{"formula": "TaTiSi3C5", "sg": "Cm", "xc": "optB88-vdW", "remark": "doubtful: it includes the strain energy of another functional's geometry", "E_mix (ref. Ti2Si3C5 and Ta2Si3C5, both Cm) [meV atom⁻¹]": -12.25}